First-principles data

At the HISS+SOC level, the (100) face of Y₄Ga₂O in I4/mmm (11.2 Å thick film) (remark: doubtful: this k-mesh is coarse for a metal) shows an electron work function of 3.08 eV.

At the r2SCAN+rVV10 level, the (010) surface of ZrCoSi in Pnma (3.8 Å film) shows an electron work function of 4.16 eV.

According to BLYP, the (11-20) face of RuNi₂Cu in R3m (7.7 Å thick film) (remark: doubtful) has an electron work function of 3.91 eV.

According to HSE06, the (110) face of Cr₂Ta₂C₃ in C2/m (8.6 Å thick film) has an electron work function of 3.22 eV.

According to r2SCAN, the (11-20) face of Y₃C in R-3m (5.3 Å thick film) has an electron work function of 2.97 eV.

At the r2SCAN level, the (110) face of Heusler TaNi₂Al (12.6 Å thick film) shows an electron work function of 4.48 eV.

At the r2SCAN level, the (10-11) surface of Ti2Pd2Sn in R-3m (7.4 Å film) shows an electron work function of 3.84 eV.

At the r2SCAN level, the (11-20) face of MgScCu₂Ga₂ in P-3m1 (4.2 Å thick film) shows an electron work function of 4.27 eV.

According to HSE06, the (010) face of PdGa₃Sn in P2₁/m (5.8 Å thick film) has an electron work function of 4.41 eV.

According to r2SCAN, the (110) surface of Au4Ag3 in Immm (11.7 Å film) has an electron work function of 4.81 eV.

According to PBEsol, a slab model of the (100) surface of Ca₂Ir₂In (thickness: approx. 10 Å, indexing: ordered cell, substitution: Y for outermost Ca) has an electron work function of 3.43 eV.

At the mBEEF level, the (001) face of ZrPdSb in Pnma (11.9 Å thick film) shows an electron work function of 3.81 eV.